{"compound": "PbGeC2", "space_group": "P3m1", "method": "GW (G0W0@PBE)", "theoretical band gap [eV]": 0.67}
{"compound": "Cd2SSe", "space_group": "P3m1", "system": "at 1 GPa", "method": "HSE06@PBE", "theoretical band gap [eV]": 1.65}
{"compound": "tetragonal ordered Mg0.5Zn0.5S", "space_group": "P4/mmm", "method": "LDA", "theoretical band gap [eV]": 0.00}
{"compound": "trigonal ordered AlTe0.5Se0.25S0.25", "space_group": "P3m1", "system": "-0.8% (0001) biaxial strain", "method": "PBE+D3(BJ)", "theoretical band gap [eV]": 0.84}
{"compound": "Bi3Te2Se", "space_group": "P3m1", "system": "-1.6% biaxial strain in the (0001) plane", "method": "PBE+D3(BJ)", "remark": "doubtful: the gap is so narrow that the bands may be crossed or inverted", "theoretical band gap [eV]": 0.12}
{"compound": "trigonal Cd2AsCl", "space_group": "P3m1", "system": "+2% uniaxial deformation along [0001], cell otherwise fixed", "method": "MS2", "theoretical band gap [eV]": 0.00}
{"compound": "hexagonal TaGe", "space_group": "P63/mmc", "method": "WC", "theoretical band gap [eV]": 0.00}
{"compound": "NbWO4", "space_group": "Cmmm", "system": "+1.5% uniaxial strain along [100], other dimensions held", "method": "PBEsol", "theoretical band gap [eV]": 0.00}
{"compound": "orthorhombic Cd5Ga3", "space_group": "Pmmm", "system": "+3% (010) biaxial strain", "method": "PBEsol", "theoretical band gap [eV]": 0.00}
{"compound": "cubic caesium germanium iodide", "space_group": "Pm-3m", "experiment": "CsGeI3 (phase not stated): band gap = 1.6 eV (298 K, direct, p-type, approximate)", "method": "r²SCAN+rVV10", "remark": "doubtful: differences from other cells or methods may come from unequal k-meshes, smearings or other settings", "theoretical band gap [eV]": 0.64}
{"compound": "PtNiGeSi", "space_group": "Pm", "system": "-1.5% biaxial strain in the (001) plane", "method": "PBEsol", "theoretical band gap [eV]": 0.00}
{"compound": "rutile (titania)", "experiment": "band gap = 3.0 eV (rutile)", "method": "GW (G0W0@PBE)", "theoretical band gap [eV]": 3.10}